Calculated properties

Formula, Space group, Case, Method, Remark, Result, lab value
ScIn3Cr2O12, No. 38, -, DD-r²SCANH, -, optical transition energy (median) 7.370 eV, -
V4NiGa, No. 65, "(100) face, 7.8 Å thick", r2SCAN, -, theoretical band-gap energy 0.00 eV, -
V4N3, No. 139, "(100) face, 10.1 Å thick", HSE06, doubtful: it includes the strain energy of another functional's geometry, surface energy 1.38 J m-2, -
PdAl2, No. 225, "Ag substituting for Pd (Ag_Pd), on 1 of 8 sublattice sites", HSE06, -, substitutional energy 2.09 eV, -
Cu5Al, P3m1, "Zn substituting for Al (site 1 of 2), 25% Zn", PBEsol, -, DOS near EF (about ±0.4 eV) 0.310 states/eV per atom, -
Al3B2As5, Imm2, "(100) surface, 7.4 Å film", PBEsol+D3, -, valence band maximum below the vacuum level 5.08 eV, -
TaSn4S7Se3, No. 156, -, rVV10, -, DOS near EF (about ±0.4 eV) 0.214 states/eV per atom, -
KGaCr2O8, C2/m, "neutral Cr vacancy, 36-atom cell, from the pure elements", r2SCAN, doubtful, defect formation enthalpy ΔHf 10.68 eV, -
ilmenite-type MgGeO3, R-3, "Au substituting for Mg, 1 in 8", WC, -, total spin magnetic moment of the cell 1 μB; maximum local spin moment 0.430 μB, -
Sr2MgRhO6, No. 148, -, MS0, "not the ground state; doubtful: the run may have ended in a false, metastable or unconverged electronic or spin state", DOS near EF (about ±0.4 eV) 0.640 states/eV per atom; maximum local spin moment 0.000 μB, -
chalcopyrite-type ZnSnSb2, -, "Ge substituting for Sn (Ge_Sn), on 1 of 10 sublattice sites", HSE12, -, theoretical widest band gap in the vicinity of the Fermi level 0.891 eV; theoretical highest occupied to lowest unoccupied eigenvalue gap 0.891 eV, "undoped ZnSnSb2 (chalcopyrite, I-42d): band gap = 0.4 eV"
Li2AuSn2, No. 141, "(001) face, 14.7 Å thick", PBEsol+D3, -, DOS near EF (about ±0.2 eV) 0.416 states/eV per atom, -